Computed values

Compound & Space group & System & Method & Remark & Result \\
\hline
rhombohedral SrAg₂Cu & #160 & - & DFT (r2SCAN) & - & atomic volume 23.4 Å³/atom \\
Rb2AlH5 & P4/mmm & - & hybrid DFT (HSE06) & - & calculated minimum direct band gap 3.679 eV; hole effective mass (harmonic mean over directions) 0.980 mₑ; G_H 14.84 GPa; Young's modulus (Voigt–Reuss–Hill average) 35.61 GPa; elastic stiffness c11 41.56 GPa; elastic stiffness c12 1.21 GPa \\
Ga8TeSe7 & P3m1 & +1.5% uniaxial strain along [11-20] & rVV10 & without LO-TO splitting & ω_max(Γ) 281 cm^-1 \\
orthorhombic Tl₂Au₄SbBi & #69 & - & DFT (r2SCAN) & doubtful & density of states N(E) averaged over approximately E_F ± 0.2 eV 0.401 states/eV per atom \\
orthorhombic Al₃As₂Sb & #44 & - & PET-MAD-S 1.6 (machine-learned potential) & - & G_H 35.01 GPa; Young's modulus (Voigt–Reuss–Hill average) 88.02 GPa; ν (Hill average) 0.257; empirically predicted hardness H_V 5.286 GPa; polycrystalline longitudinal sound velocity 5.237 km s⁻¹; transverse sound velocity v_t of the polycrystalline aggregate 2.994 km s⁻¹ \\
trigonal LaZrPO₆ & #149 & - & DFT (r2SCAN) & without LO-TO splitting & ω_max(Γ) 743 cm^-1 \\
In2Si2O7 & C2/m & -1.6% uniaxial strain along [010] & DFT (PBEsol) & - & ΔE vs. the undeformed cell 1.232 meV/atom; axial stress under uniaxial loading (tensile positive) -2.034 GPa \\
rhombohedral LaHBrI & #160 & at p = 1 GPa & r²SCAN0 & - & calculated band gap E_g 5.39 eV \\
hexagonal Ca₃SeC₃ & #187 & ε_biax = +2% in the (0001) plane & hybrid DFT (HSE06) & - & calculated band gap E_g 2.00 eV \\
tetragonal ZrSn & #123 & - & DFT (PBEsol) & - & (ρλ)_c 16.48 10⁻¹⁶ Ω m² \\
orthorhombic Sc₂AlN₃ & #71 & - & DFT (r2SCAN) & without LO-TO splitting & ω_max(Γ) 639 cm^-1 \\
trigonal SnGeTe₃ & #162 & - & hybrid DFT (HSE06) & doubtful: it includes the strain energy of another functional's geometry & E_form -0.15 eV atom⁻¹ \\